* CsHClF [Ima2], (010)-oriented surface, 6.9 Å thick: LAK valence band maximum below the vacuum level 7.19 eV
* In3GaAl2N6 [P3m1], neutral Al-on-In antisite (site 3 of 3), 36-atom cell: DFT-PBEsol average displacement of first-nearest-neighbor atoms away from the defect site -0.206 Å, maximum host-atom displacement 0.255 Å
* As4P [Cm], P_{As}^{0} defect (site 8 of 8), cell size N_atoms = 30: PBE+D3(BJ) DOS near E_F (about ±0.4 eV) 0.141 states/eV per atom
* Fe3PtNi2 [Cmmm], (100)-oriented surface, 5.5 Å thick: DFT (LDA) (remark: doubtful: it includes the strain energy of another functional's geometry) γ_surf 3.16 J m⁻²
* RhCoPt2 [C2/m]: DFT-PBEsol lowest Γ-point phonon frequency excluding acoustic modes (imaginary reported as negative) 109.5 cm⁻¹
* AlGaS3 [R3c]: DFT (LDA) harmonic mean of the directional hole effective masses 0.586 m₀, shear modulus (VRH average) 47.82 GPa, Young's modulus E in the Hill approximation 124.8 GPa, elastic constant C11 182.4 GPa, elastic constant C12 83.03 GPa, elastic constant C13 63.32 GPa
* Cd2Al5 [I4/mmm], (100)-oriented surface, 4.4 Å thick: DFT-PBEsol γ_surf 0.95 J m⁻²
* Cd2HgS2Te [P3m1], (11-20)-oriented surface, 6.4 Å thick: DFT-r2SCAN calculated E_g 1.58 eV